Calculated properties

## In₇P₃As₄ in No. 44, neutral As-on-In antisite (site 2 of 4), 28 atoms per supercell
HSE06 results
computed largest gap near EF: 0.406 eV
computed occupied-unoccupied gap: 0.406 eV

## Pd₆VTa in No. 123, Nb dopant on a Ta site, 1 in every 4 substituted
WC results
average DOS within approximately ±0.4 eV of the Fermi level: 0.771 states/eV per atom
total spin moment ms of the cell: 8.96 Bohr magnetons
largest single-site spin moment (m_max): 2.004 Bohr magnetons